First-principles data

Na3Fr2I2Cl3 (Cm) by DFT-PBEsol -> CBM effective mass 0.33 m_0
NbSbO5 (P4/n) by DFT (LDA) -> CBM effective mass 0.54 m_0